Computed values

1. amorphous HfO2 with 6.7 OH per nm², tris(methylcyclopentadienyl)yttrium adsorbed on a full inhibitor layer of (dimethylamino)trimethylsilane (bound by SiMe3(NMe2) + H* → SiC3H9* + C2H7N; 2.5 per nm²), less one molecule per cell,, 1.19 nm² cell: transition-state theory on r2SCAN+rVV10 (remark: not checked against measurements; one patch of a glass that a learned potential made; with estimated vibrations) Arrhenius activation energy Ea,des for desorption of the intact molecule, T = 250 °C 0.98 eV, log10(A_des / s⁻¹) for molecular desorption at 250 °C 18.2, log10 of the molecular desorption rate constant in s⁻¹ at 150 °C 6.5, log10 of the molecular desorption rate constant in s⁻¹ at 250 °C 8.8, log10 of the molecular desorption rate constant in s⁻¹ at 350 °C 10.3
2. amorphous Si3N4 surface with 4.3 NH2 nm⁻² and 4.3 NH nm⁻², reaction [C2H4S2]H* + Hf(NMe2)4 → [C2H4S2]Hf(NMe2)3* + HNMe2 (Hf(NMe2)4 = tetrakis(dimethylamido)hafnium) at a full inhibitor layer of 1,2-ethanedithiol (bound by ethanedithiol + NH2* → C2H5S2* + NH3; 3.4 per nm²), less one molecule per cell,, 1.16 nm² cell: ωB97M-V//r2SCAN+rVV10 (remark: not checked against measurements; its edge-sharing tetrahedra may be unusually reactive; one patch of a glass that a learned potential made; the reference layer relaxed to a lower form; the slab has a lower form) transition-state energy relative to the separated reactants -0.71 eV, energy barrier with respect to the adsorbed state 0.39 eV, reaction energy with the products still adsorbed, referenced to the separated reactants -1.81 eV, energy of the separated products relative to the separated reactants -1.15 eV
3. methyl-terminated amorphous SiO2 with residual OH (2.8 Si-CH3 and 1.4 OH per nm²), a model of SiOCH, reaction Ru(tmm)(CO)3 → Ru(tmm)(CO)2* + CO (Ru(tmm)(CO)3 = tricarbonyl(trimethylenemethane)ruthenium) at a full inhibitor layer of (tert-butyl)(dimethylamino)dimethylsilane (bound by SiMe2(tBu)(NMe2) + H* → SiC6H15* + C2H7N; 0.7 per nm²), 1.45 nm² cell, gas at 10 Pa: transition-state theory on r2SCAN+rVV10 (remark: not checked against measurements; a spectator ligand has slipped on or left its metal; from a constrained structure, not a true saddle; one patch of a glass that a learned potential made; the constraint may raise the top; the slab may have a lower form; the true top may be higher; with estimated vibrations) log10 of the site-normalized net reaction rate in s⁻¹ at 150 °C, with competing channels neglected -23.1, log10 of the site-normalized net reaction rate in s⁻¹ at 250 °C, with competing channels neglected -18.8, log10 of the site-normalized net reaction rate in s⁻¹ at 350 °C, with competing channels neglected -15.9
4. clean (0001) surface of ruthenium, reaction Ru(EtCp)2 → C14H17Ru* + H* (by C-H scission; Ru(EtCp)2 = bis(ethylcyclopentadienyl)ruthenium) at a full inhibitor layer of imidazole (bound by imidazole → C3H3N2* + ½ H2; 4.4 per nm²), less one molecule per cell,, 1.57 nm² cell, gas at 10 Pa: transition-state theory on optB88-vdW//r2SCAN+rVV10 (remark: not checked against measurements; with estimated vibrations) Arrhenius activation energy of the reaction from the adsorbed state at 250 °C 0.42 eV, common logarithm of the forward reaction rate coefficient (per second, from the adsorbed state) at 250 °C 8.8, log10 of the reaction probability at 250 °C -1.0
5. hydroxylated (0001) surface of wurtzite ZnO with 5.6 bridging OH groups per nm², tricarbonyl(trimethylenemethane)ruthenium adsorbed on a full inhibitor layer of (dimethylamino)trimethylsilane (bound by SiMe3(NMe2) + H* → SiC3H9* + C2H7N; 2.8 per nm²), less one molecule per cell,, 1.44 nm² cell: transition-state theory on optB88-vdW//r2SCAN+rVV10 (remark: not checked against measurements; the polar slab has an unscreened field; with estimated vibrations) Arrhenius activation energy Ea,des for desorption of the intact molecule, T = 250 °C 0.88 eV, log10 of the molecular desorption rate constant in s⁻¹ at 150 °C 7.1, log10 of the molecular desorption rate constant in s⁻¹ at 250 °C 9.1, log10 of the molecular desorption rate constant in s⁻¹ at 350 °C 10.4
6. amorphous WO3 with 4.1 OH per nm² (a model of tungsten's native oxide), carrying the product of O-H* + Mo(NtBu)2(NMe2)2 → O-Mo(NtBu)2(NMe2)* + HNMe2, H2 adsorbed, 1.46 nm² cell: optB88-vdW//r2SCAN+rVV10 (remark: not checked against measurements; one patch of a glass that a learned potential made; the precursor's own reaction is doubtful) adsorption energy for molecular (undissociated) adsorption, negative if favourable -0.14 eV
7. clean (110) surface of tungsten, reaction Hf(MeCp)2Me2 → C14H19Hf* + H* (by C-H scission; Hf(MeCp)2Me2 = dimethylbis(methylcyclopentadienyl)hafnium) at a full inhibitor layer of aniline (bound by aniline → C6H6N* + ½ H2; 2.7 per nm²), less one molecule per cell,, 1.48 nm² cell, gas at 10 Pa: transition-state theory on r2SCAN+rVV10 (remark: not checked against measurements; with estimated vibrations) Arrhenius activation energy of the reaction from the adsorbed state at 250 °C 0.15 eV, log10(A / s⁻¹) for the reaction from the adsorbed state at 250 °C 11.3, common logarithm of the forward reaction rate coefficient (per second, from the adsorbed state) at 250 °C 9.9, log10 of the rate constant of the reverse reaction in s⁻¹ at 250 °C 2.7, log10 of the reaction probability at 250 °C 0.0
8. clean (100)-oriented TiN surface, reaction ZrCp(NMe2)3 → C11H22N3Zr* + H* (by C-H scission, with the H going to the surface's N; ZrCp(NMe2)3 = (cyclopentadienyl)tris(dimethylamido)zirconium), 1.16 nm² cell: r2SCAN+rVV10 (remark: crowded by its periodic images) dTS(H–N) of the bond formed in the reaction 1.18 Å, dTS(C–H) of the bond cleaved in the reaction 1.47 Å, TS imaginary frequency (lower bound) 712 cm-1